DFT results

Bi2MnS4 (space group Fd-3m, No. 227); r2SCAN+rVV10; nearest neighbours (Mn–S) 2.42 Å; nearest neighbours (Bi–S) 2.81 Å
Sr3MnSn2O9 (space group P-3m1, No. 164); r2SCAN+U; nearest neighbours (Mn–O) 1.91 Å; nearest neighbours (Sn–O) 2.01 Å; nearest neighbours (Sr–O) 2.77 Å
C18H26CuN4O8S2 (space group P-1); r2SCAN+rVV10; nearest neighbours (Cu–O) 2.01 Å
NiC4N6 (space group P42/mnm, No. 136); DFT-r2SCAN; nearest neighbours (C–N) 1.16 Å; nearest neighbours (Ni–N) 2.02 Å
FeTa2Se6 (space group C2/m); r2SCAN+rVV10; nearest neighbours (Fe–Se) 2.38 Å; nearest neighbours (Ta–Se) 2.61 Å
C5H5ClN2 (space group P21/c, No. 14); r2SCAN+rVV10; nearest neighbours (H–N) 1.01 Å; nearest neighbours (C–H) 1.08 Å; nearest neighbours (C–N) 1.31 Å; nearest neighbours (C–Cl) 1.75 Å
HfTiSe4 (space group C2/m, No. 12); r2SCAN+rVV10; nearest neighbours (Ti–Se) 2.57 Å; nearest neighbours (Hf–Se) 2.65 Å
MgZn2Ga (space group Cmcm); DFT-r2SCAN; nearest neighbours (Zn–Zn) 2.54 Å; nearest neighbours (Zn–Ga) 2.57 Å; nearest neighbours (Mg–Ga) 2.79 Å
Pd3Be (space group Cmcm); DFT-r2SCAN; nearest neighbours (Pd–Be) 2.28 Å
Rb3Tl3CoF8 (space group R-3m, No. 166); r2SCAN+U; nearest neighbours (Co–F) 2.09 Å; nearest neighbours (Rb–F) 2.73 Å; nearest neighbours (Tl–F) 2.73 Å
CaAu4ZnGa2 (space group R-3m); DFT-r2SCAN; nearest neighbours (Au–Ga) 2.58 Å; nearest neighbours (Au–Zn) 2.65 Å; nearest neighbours (Ca–Au) 3.14 Å
NiRuIr2 (space group Pmmm, No. 47); DFT-r2SCAN; nearest neighbours (Ir–Ir) 2.58 Å; nearest neighbours (Ni–Ir) 2.63 Å; nearest neighbours (Ni–Ru) 2.64 Å
Sc4Si2C (space group C2/m, No. 12); DFT-r2SCAN; nearest neighbours (Sc–C) 2.25 Å; nearest neighbours (Si–Si) 2.36 Å
C17H13BrN4O2 (space group P-1, No. 2); r2SCAN+rVV10; nearest neighbours (C–H) 1.08 Å; nearest neighbours (C–N) 1.15 Å; nearest neighbours (C–O) 1.22 Å; nearest neighbours (C–C) 1.38 Å; nearest neighbours (C–Br) 1.90 Å
Bi2MgIrO6 (space group P21/c); DFT-r2SCAN; nearest neighbours (Ir–O) 2.00 Å; nearest neighbours (Mg–O) 2.08 Å; nearest neighbours (Bi–O) 2.33 Å
NbIr3 (space group Pm-3m, No. 221); DFT-r2SCAN; nearest neighbours (Nb–Ir) 2.76 Å
Ag3Mg4Mo6O24 (space group P-1, No. 2); DFT-r2SCAN; nearest neighbours (Mo–O) 1.73 Å; nearest neighbours (Mg–O) 2.01 Å; nearest neighbours (Ag–O) 2.17 Å
Rb2NaPuCl6 (space group P21/c, No. 14); r2SCAN+rVV10; nearest neighbours (Pu–Cl) 2.71 Å; nearest neighbours (Na–Cl) 2.72 Å; nearest neighbours (Rb–Cl) 3.28 Å
VZn3Ga3 (space group R-3m); DFT-r2SCAN; nearest neighbours (V–Ga) 2.64 Å; nearest neighbours (Zn–Zn) 2.64 Å
Tl2Pb2InBr7 (space group Imm2, No. 44); r2SCAN+rVV10; nearest neighbours (Pb–Br) 2.83 Å; nearest neighbours (Tl–Br) 3.23 Å; nearest neighbours (In–Br) 3.37 Å
C10H16N2O8 (space group P-1, No. 2); r2SCAN+rVV10; nearest neighbours (H–N) 1.03 Å; nearest neighbours (H–O) 1.05 Å; nearest neighbours (C–H) 1.08 Å; nearest neighbours (C–O) 1.23 Å
La2AcSb3 (space group Immm, No. 71); r2SCAN+rVV10; nearest neighbours (La–Sb) 3.26 Å; nearest neighbours (Ac–Sb) 3.31 Å
Nb4Cu3 (space group P6/mmm, No. 191); DFT-r2SCAN; nearest neighbours (Nb–Nb) 2.41 Å; nearest neighbours (Cu–Cu) 2.47 Å
C10H10N6 (space group P-1); r2SCAN+rVV10; nearest neighbours (C–H) 1.08 Å; nearest neighbours (C–N) 1.33 Å; nearest neighbours (N–N) 1.35 Å